Simulation summary

compound; symmetry; method; remark; enthalpy of mixing ΔH_mix from the Cm end members AgGeSiP3 and AgGeSiAs3 [meV atom⁻¹]
AgGeSiAs2P; P1; AM05; doubtful: it includes the strain energy of another functional's geometry; 9.274